DFT results

GFN1-xTB (tight binding) predicts that titanium(IV) sulfide (TiS2) (P6_3/mmc, #194) (under uniaxial strain of -1.5% in the [0001] direction) (remark: doubtful: it relaxed to a cell whose proportions differ from the given one's by over 8%; without LO-TO splitting) has a highest phonon wavenumber at q = 0 (without LO–TO splitting) of 368 1/cm.